Simulation summary

Formula, Space group, System, Method, Remark, Result
TiP (titanium phosphide), P6_3/mmc, r2SCAN structure, r2SCAN + Boltzmann transport with a constant mean free path, "this method missed its lab check; the mean Hall coefficient's sign depends on the scattering that is assumed; the bands' parts of the mean Hall coefficient nearly cancel, so unequal scattering could change even its sign", "low-field Hall coefficient R0 for H ∥ a at T = 295 K 0.175 ×10⁻¹⁰ m³/C; weak-field ordinary Hall constant at 295 K for a c-axis field (positive if hole-like) -2.17 ×10⁻¹⁰ m³/C; ordinary ⟨RH⟩ (295 K, B → 0, orientation average) -0.606 ×10⁻¹⁰ m³/C"
LuAu2 intermetallic, I4/mmm, r2SCAN structure, LAK + Boltzmann transport with a constant relaxation time, the same calculation in r2SCAN missed its lab check on Hall coefficients for a constant mean free path, "low-field Hall coefficient R0 for H ∥ a at T = 295 K -3.54 ×10⁻¹⁰ m³/C; weak-field ordinary Hall constant at 295 K for a c-axis field (positive if hole-like) 0.941 ×10⁻¹⁰ m³/C; ordinary ⟨RH⟩ (295 K, B → 0, orientation average) -2.04 ×10⁻¹⁰ m³/C"
LuSi (lutetium silicide), Cmcm, "r2SCAN structure, axes c < a < b", PBEsol + Boltzmann transport with a constant relaxation time, the same calculation in r2SCAN missed its lab check on Hall coefficients for a constant mean free path; so anisotropic that a polycrystal's value can lie far from the mean, "low-field Hall coefficient R0 for H ∥ a at T = 295 K 0.614 ×10⁻¹⁰ m³/C; ordinary low-field Hall coefficient RH for B ∥ b at 295 K (negative for electrons) 2.79 ×10⁻¹⁰ m³/C; weak-field ordinary Hall constant at 295 K for a c-axis field (positive if hole-like) 5.46 ×10⁻¹⁰ m³/C; ordinary ⟨RH⟩ (295 K, B → 0, orientation average) 2.96 ×10⁻¹⁰ m³/C"
NiPdP (nickel palladium phosphide), P-62m, r2SCAN structure, r2SCAN + Boltzmann transport with a constant relaxation time, this method missed its lab check on Hall coefficients for a constant mean free path; a component's sign depends on the scattering that is assumed, "low-field Hall coefficient R0 for H ∥ a at T = 295 K 1.78 ×10⁻¹⁰ m³/C; weak-field ordinary Hall constant at 295 K for a c-axis field (positive if hole-like) -1.08 ×10⁻¹⁰ m³/C; ordinary ⟨RH⟩ (295 K, B → 0, orientation average) 0.828 ×10⁻¹⁰ m³/C"
HfRuSb, F-43m, r2SCAN structure, r2SCAN + Boltzmann transport with a constant mean free path, this method missed its lab check, low-field Hall coefficient R0 at T = 295 K 2.17 ×10⁻¹⁰ m³/C
NbRh intermetallic, P4/mmm, r2SCAN structure, PBEsol + Boltzmann transport with a constant mean free path, the same calculation in r2SCAN missed its lab check; the lattice has imaginary phonons at 295 K in one or more functionals, "low-field Hall coefficient R0 for H ∥ a at T = 295 K 0.822 ×10⁻¹⁰ m³/C; weak-field ordinary Hall constant at 295 K for a c-axis field (positive if hole-like) 0.452 ×10⁻¹⁰ m³/C; ordinary ⟨RH⟩ (295 K, B → 0, orientation average) 0.699 ×10⁻¹⁰ m³/C"
CaGa, Cmcm, "r2SCAN structure, axes a < c < b", r2SCAN+SOC + Boltzmann transport with a constant relaxation time, the same calculation in r2SCAN missed its lab check on Hall coefficients for a constant mean free path; the lattice has imaginary phonons at 295 K in one or more functionals; so anisotropic that a polycrystal's value can lie far from the mean, "low-field Hall coefficient R0 for H ∥ a at T = 295 K 7.65 ×10⁻¹⁰ m³/C; ordinary low-field Hall coefficient RH for B ∥ b at 295 K (negative for electrons) -1.73 ×10⁻¹⁰ m³/C; weak-field ordinary Hall constant at 295 K for a c-axis field (positive if hole-like) -0.033 ×10⁻¹⁰ m³/C; ordinary ⟨RH⟩ (295 K, B → 0, orientation average) 1.96 ×10⁻¹⁰ m³/C"
hexagonal Mg2Ni, -, r2SCAN structure, PBEsol + Boltzmann transport with a constant relaxation time, the same calculation in r2SCAN missed its lab check on Hall coefficients for a constant mean free path; the mean Hall coefficient's sign depends on the scattering that is assumed, "low-field Hall coefficient R0 for H ∥ a at T = 295 K 1.20 ×10⁻¹⁰ m³/C; weak-field ordinary Hall constant at 295 K for a c-axis field (positive if hole-like) 0.506 ×10⁻¹⁰ m³/C; ordinary ⟨RH⟩ (295 K, B → 0, orientation average) 0.968 ×10⁻¹⁰ m³/C"
ScAg4, I4/m, r2SCAN structure, HSE06 + Boltzmann transport with a constant relaxation time, the same calculation in r2SCAN missed its lab check on Hall coefficients for a constant mean free path; a component's sign depends on the scattering that is assumed, "low-field Hall coefficient R0 for H ∥ a at T = 295 K 1.17 ×10⁻¹⁰ m³/C; weak-field ordinary Hall constant at 295 K for a c-axis field (positive if hole-like) -1.12 ×10⁻¹⁰ m³/C; ordinary ⟨RH⟩ (295 K, B → 0, orientation average) 0.409 ×10⁻¹⁰ m³/C"
La2Au intermetallic, Pnma, "r2SCAN structure, axes b < a < c", r2SCAN+SOC + Boltzmann transport with a constant mean free path, the same calculation in r2SCAN missed its lab check; a component's sign depends on the scattering that is assumed; so anisotropic that a polycrystal's value can lie far from the mean, "low-field Hall coefficient R0 for H ∥ a at T = 295 K 3.90 ×10⁻¹⁰ m³/C; ordinary low-field Hall coefficient RH for B ∥ b at 295 K (negative for electrons) 7.04 ×10⁻¹⁰ m³/C; weak-field ordinary Hall constant at 295 K for a c-axis field (positive if hole-like) -0.643 ×10⁻¹⁰ m³/C; ordinary ⟨RH⟩ (295 K, B → 0, orientation average) 3.43 ×10⁻¹⁰ m³/C"
YRh5 intermetallic, P6/mmm, r2SCAN structure, r2SCAN+SOC + Boltzmann transport with a constant mean free path, the same calculation in r2SCAN missed its lab check, "low-field Hall coefficient R0 for H ∥ a at T = 295 K 0.708 ×10⁻¹⁰ m³/C; weak-field ordinary Hall constant at 295 K for a c-axis field (positive if hole-like) 0.965 ×10⁻¹⁰ m³/C; ordinary ⟨RH⟩ (295 K, B → 0, orientation average) 0.794 ×10⁻¹⁰ m³/C"
LaNi4B (lanthanum nickel boride), P6/mmm, r2SCAN structure, LAK + Boltzmann transport with a constant relaxation time, the same calculation in r2SCAN missed its lab check on Hall coefficients for a constant mean free path; so anisotropic that a polycrystal's value can lie far from the mean, "low-field Hall coefficient R0 for H ∥ a at T = 295 K 2.76 ×10⁻¹⁰ m³/C; weak-field ordinary Hall constant at 295 K for a c-axis field (positive if hole-like) 7.54 ×10⁻¹⁰ m³/C; ordinary ⟨RH⟩ (295 K, B → 0, orientation average) 4.35 ×10⁻¹⁰ m³/C"
ScRuP (scandium ruthenium phosphide), P-62m, r2SCAN structure, r2SCAN + Boltzmann transport with a constant mean free path, this method missed its lab check; so anisotropic that a polycrystal's value can lie far from the mean, "low-field Hall coefficient R0 for H ∥ a at T = 295 K -2.97 ×10⁻¹⁰ m³/C; weak-field ordinary Hall constant at 295 K for a c-axis field (positive if hole-like) 52.6 ×10⁻¹⁰ m³/C; ordinary ⟨RH⟩ (295 K, B → 0, orientation average) 15.5 ×10⁻¹⁰ m³/C"
CaCu2Sn2, C2/m, "r2SCAN structure, axes b < c < a", PBEsol + Boltzmann transport with a constant relaxation time, the same calculation in r2SCAN missed its lab check on Hall coefficients for a constant mean free path, "ordinary ⟨RH⟩ (295 K, B → 0, orientation average) 1.68 ×10⁻¹⁰ m³/C"
MoCo2B4 (molybdenum cobalt boride), Immm, "r2SCAN structure, axes a < b < c", r2SCAN+SOC + Boltzmann transport with a constant mean free path, the same calculation in r2SCAN missed its lab check; a component's sign depends on the scattering that is assumed, "low-field Hall coefficient R0 for H ∥ a at T = 295 K -1.07 ×10⁻¹⁰ m³/C; ordinary low-field Hall coefficient RH for B ∥ b at 295 K (negative for electrons) -2.01 ×10⁻¹⁰ m³/C; weak-field ordinary Hall constant at 295 K for a c-axis field (positive if hole-like) -1.00 ×10⁻¹⁰ m³/C; ordinary ⟨RH⟩ (295 K, B → 0, orientation average) -1.36 ×10⁻¹⁰ m³/C"
AlB2-type MgB2, P6/mmm, -, RPBE + Boltzmann transport with electron-phonon scattering, the same calculation in r2SCAN missed its lab check on Hall coefficients for a constant mean free path, "low-field Hall coefficient R0 for H ∥ a at T = 295 K -0.477 ×10⁻¹⁰ m³/C; weak-field ordinary Hall constant at 295 K for a c-axis field (positive if hole-like) 1.70 ×10⁻¹⁰ m³/C; ordinary ⟨RH⟩ (295 K, B → 0, orientation average) 0.249 ×10⁻¹⁰ m³/C; Hall mobility μH limited by electron-phonon scattering (T = 295 K, from orientationally averaged quantities) 3.8 cm2/V·s"
PdGa, P213, r2SCAN structure, r2SCAN + Boltzmann transport with a constant relaxation time, this method missed its lab check on Hall coefficients for a constant mean free path, low-field Hall coefficient R0 at T = 295 K 3.41 ×10⁻¹⁰ m³/C
Ca2Ir2Si, C2/c, "r2SCAN structure, axes b < c < a", r2SCAN+SOC + Boltzmann transport with a constant mean free path, the same calculation in r2SCAN missed its lab check; so anisotropic that a polycrystal's value can lie far from the mean, "ordinary ⟨RH⟩ (295 K, B → 0, orientation average) 2.72 ×10⁻¹⁰ m³/C"
PtHg2 intermetallic, P4/mmm, r2SCAN structure, r2SCAN + Boltzmann transport with a constant relaxation time, this method missed its lab check on Hall coefficients for a constant mean free path; the lattice has imaginary phonons at 295 K in one or more functionals; the mean Hall coefficient's sign depends on the scattering that is assumed, "low-field Hall coefficient R0 for H ∥ a at T = 295 K -0.609 ×10⁻¹⁰ m³/C; weak-field ordinary Hall constant at 295 K for a c-axis field (positive if hole-like) 0.251 ×10⁻¹⁰ m³/C; ordinary ⟨RH⟩ (295 K, B → 0, orientation average) -0.322 ×10⁻¹⁰ m³/C"
CaGa2 intermetallic, P6_3/mmc, r2SCAN structure, r2SCAN+SOC + Boltzmann transport with a constant relaxation time, the same calculation in r2SCAN missed its lab check on Hall coefficients for a constant mean free path; the mean Hall coefficient's sign depends on the scattering that is assumed, "low-field Hall coefficient R0 for H ∥ a at T = 295 K 55.1 ×10⁻¹⁰ m³/C; weak-field ordinary Hall constant at 295 K for a c-axis field (positive if hole-like) 23.8 ×10⁻¹⁰ m³/C; ordinary ⟨RH⟩ (295 K, B → 0, orientation average) 44.6 ×10⁻¹⁰ m³/C"
SrPdTl2 intermetallic, Cmcm, "r2SCAN structure, axes a < c < b", r2SCAN + Boltzmann transport with a constant mean free path, this method missed its lab check; a component's sign depends on the scattering that is assumed, "low-field Hall coefficient R0 for H ∥ a at T = 295 K -2.82 ×10⁻¹⁰ m³/C; ordinary low-field Hall coefficient RH for B ∥ b at 295 K (negative for electrons) -0.774 ×10⁻¹⁰ m³/C; weak-field ordinary Hall constant at 295 K for a c-axis field (positive if hole-like) -1.25 ×10⁻¹⁰ m³/C; ordinary ⟨RH⟩ (295 K, B → 0, orientation average) -1.61 ×10⁻¹⁰ m³/C"
ScPt2Sn, Fm-3m, r2SCAN structure, HSE06 + Boltzmann transport with a constant relaxation time, the same calculation in r2SCAN missed its lab check on Hall coefficients for a constant mean free path; the lattice has imaginary phonons at 295 K in one or more functionals, low-field Hall coefficient R0 at T = 295 K 1.68 ×10⁻¹⁰ m³/C
Fe3Al2Si4 (iron aluminum silicide), Cmcm, "r2SCAN structure, axes a < c < b", HSE06 + Boltzmann transport with a constant relaxation time, "the same calculation in r2SCAN missed its lab check on Hall coefficients for a constant mean free path; so anisotropic that a polycrystal's value can lie far from the mean; numerically unsure, as it hardly conducts in one direction", "low-field Hall coefficient R0 for H ∥ a at T = 295 K 46.0 ×10⁻¹⁰ m³/C; ordinary low-field Hall coefficient RH for B ∥ b at 295 K (negative for electrons) 5.41 ×10⁻¹⁰ m³/C; weak-field ordinary Hall constant at 295 K for a c-axis field (positive if hole-like) 5.78 ×10⁻¹⁰ m³/C; ordinary ⟨RH⟩ (295 K, B → 0, orientation average) 19.1 ×10⁻¹⁰ m³/C"
RbHg2, Imma, "r2SCAN structure, axes a < b < c", PBEsol + Boltzmann transport with a constant mean free path, the same calculation in r2SCAN missed its lab check, "low-field Hall coefficient R0 for H ∥ a at T = 295 K -2.05 ×10⁻¹⁰ m³/C; ordinary low-field Hall coefficient RH for B ∥ b at 295 K (negative for electrons) -4.21 ×10⁻¹⁰ m³/C; weak-field ordinary Hall constant at 295 K for a c-axis field (positive if hole-like) -1.21 ×10⁻¹⁰ m³/C; ordinary ⟨RH⟩ (295 K, B → 0, orientation average) -2.49 ×10⁻¹⁰ m³/C"
β-Mn-type Mo3Al2C, -, r2SCAN structure, PBEsol + Boltzmann transport with a constant mean free path, the same calculation in r2SCAN missed its lab check, low-field Hall coefficient R0 at T = 295 K 7.20 ×10⁻¹⁰ m³/C
LiMgPdSn, F-43m, r2SCAN structure, PBEsol + Boltzmann transport with a constant relaxation time, the same calculation in r2SCAN missed its lab check on Hall coefficients for a constant mean free path, low-field Hall coefficient R0 at T = 295 K 2.01 ×10⁻¹⁰ m³/C
YCd3 intermetallic, Cmcm, "r2SCAN structure, axes c < a < b", PBEsol + Boltzmann transport with a constant relaxation time, the same calculation in r2SCAN missed its lab check on Hall coefficients for a constant mean free path; the mean Hall coefficient's sign depends on the scattering that is assumed, "low-field Hall coefficient R0 for H ∥ a at T = 295 K -1.48 ×10⁻¹⁰ m³/C; ordinary low-field Hall coefficient RH for B ∥ b at 295 K (negative for electrons) -1.34 ×10⁻¹⁰ m³/C; weak-field ordinary Hall constant at 295 K for a c-axis field (positive if hole-like) 0.191 ×10⁻¹⁰ m³/C; ordinary ⟨RH⟩ (295 K, B → 0, orientation average) -0.876 ×10⁻¹⁰ m³/C"
LiPd2Sn intermetallic, Fm-3m, -, r2SCAN + Boltzmann transport with electron-phonon scattering, this method missed its lab check on Hall coefficients for a constant mean free path; the lattice has imaginary phonons at 295 K in one or more functionals; the phonons aren't converged, low-field Hall coefficient R0 at T = 295 K 0.559 ×10⁻¹⁰ m³/C; lattice-scattering-limited Hall mobility at 295 K 6.2 cm2/V·s
LuB2C, Pbam, "r2SCAN structure, axes c < a < b", HSE06 + Boltzmann transport with a constant relaxation time, the same calculation in r2SCAN missed its lab check on Hall coefficients for a constant mean free path; so anisotropic that a polycrystal's value can lie far from the mean, "low-field Hall coefficient R0 for H ∥ a at T = 295 K -0.922 ×10⁻¹⁰ m³/C; ordinary low-field Hall coefficient RH for B ∥ b at 295 K (negative for electrons) 2.15 ×10⁻¹⁰ m³/C; weak-field ordinary Hall constant at 295 K for a c-axis field (positive if hole-like) 2.83 ×10⁻¹⁰ m³/C; ordinary ⟨RH⟩ (295 K, B → 0, orientation average) 1.35 ×10⁻¹⁰ m³/C"
TlCuSe2 (thallium copper selenide), I-42d, r2SCAN structure, LAK + Boltzmann transport with a constant relaxation time, "the same calculation in r2SCAN missed its lab check on Hall coefficients for a constant mean free path; its Fermi surface is small, so slight doping could change this greatly; it has a gap, or nearly one, in some functional, so may be no metal", "low-field Hall coefficient R0 for H ∥ a at T = 295 K -4560 ×10⁻¹⁰ m³/C; weak-field ordinary Hall constant at 295 K for a c-axis field (positive if hole-like) -5900 ×10⁻¹⁰ m³/C; ordinary ⟨RH⟩ (295 K, B → 0, orientation average) -5000 ×10⁻¹⁰ m³/C"
1T-Ta2CS2, -, r2SCAN structure, r2SCAN+SOC + Boltzmann transport with a constant mean free path, "the same calculation in r2SCAN missed its lab check; without dispersion, so weakly bound layers or chains may lie too far apart; the mean Hall coefficient's sign depends on the scattering that is assumed; so anisotropic that a polycrystal's value can lie far from the mean; numerically unsure, as it hardly conducts in one direction", "low-field Hall coefficient R0 for H ∥ a at T = 295 K -3.26 ×10⁻¹⁰ m³/C; weak-field ordinary Hall constant at 295 K for a c-axis field (positive if hole-like) -4.60 ×10⁻¹⁰ m³/C; ordinary ⟨RH⟩ (295 K, B → 0, orientation average) -3.71 ×10⁻¹⁰ m³/C"
Y2MgGe2 (yttrium magnesium germanide), P4/mbm, r2SCAN structure, HSE06 + Boltzmann transport with a constant mean free path, the same calculation in r2SCAN missed its lab check, "low-field Hall coefficient R0 for H ∥ a at T = 295 K -3.24 ×10⁻¹⁰ m³/C; weak-field ordinary Hall constant at 295 K for a c-axis field (positive if hole-like) 18.5 ×10⁻¹⁰ m³/C; ordinary ⟨RH⟩ (295 K, B → 0, orientation average) 4.01 ×10⁻¹⁰ m³/C"